TiMnIrNi (P4<sub>2</sub>/mmc), lattice fixed to that of TiMnIrRu by HSE => calculated energy gap 0.00 eV
Zr<sub>2</sub>CoNiSi<sub>2</sub> (C2/m), -1.5% axial strain in the [100] direction by OFR2 => calculated energy gap 0.00 eV
Pt<sub>3</sub>Pd<sub>2</sub>Cu (P-3m1) by GGA-PBEsol => calculated energy gap 0.00 eV
Ca<sub>2</sub>In<sub>6</sub>Cd (P-3m1), lattice fixed to that of Sr<sub>2</sub>In<sub>6</sub>Cd by HSE => calculated energy gap 0.00 eV
hexagonal strontium nickelate (P6<sub>3</sub>/mmc), -1.5% axial strain in the [1-100] direction by PET-OMat-S+D3(BJ) (machine-learned potential) => energy relative to the unstrained structure 1.376 meV per atom, uniaxial tensile stress (negative in compression) -2.490 GPa
MgTa2Pt4Zn (R-3m), on the lattice of MgHf2Pt4Zn by r²SCAN => average nearest-neighbor distance 2.663 angstrom, mean Ta-site bond distance (CN = 8) 2.788 angstrom
Mo<sub>3</sub>Co<sub>2</sub>NiSi<sub>3</sub> (P3m1) by GGA-PBEsol (remark: without LO-TO splitting) => highest Γ-point phonon frequency 369 1/cm
platinum(II) sulfide (P6<sub>3</sub>mc) by SOGGA (remark: doubtful: it relaxed to a cell whose proportions differ from the given one's by over 8%) => mean density of states in a window of roughly ±0.2 eV centred on E<sub>F</sub> 0.601 states/eV per atom, average Fermi velocity 4.423 10⁵ m/s, energy relative to the P42/mmc phase 420.9 meV per atom
C18H10Cl2O2S2 (P21/c) by r²SCAN+D3(BJ)-ATM => directional harmonic mean hole mass ⟨1/m<sub>h</sub>*⟩⁻¹ 2.885 m_e
AgAl<sub>2</sub>Se<sub>4</sub> (P-42m) by AM05 => mean density of states in a window of roughly ±0.2 eV centred on E<sub>F</sub> 0.502 states/eV per atom
W<sub>2</sub>MoNi (Fm-3m), lattice fixed to that of Ti<sub>2</sub>MoNi by BEEF-vdW => maximum spin magnetic moment on a single atom 0.000 μB
laitakarite (Bi<sub>4</sub>Se<sub>3</sub>) (R-3m), +2.4% axial strain in the [11-20] direction by r²SCAN+D3(BJ) => mean transverse strain ε<sub>trans</sub> -0.910 %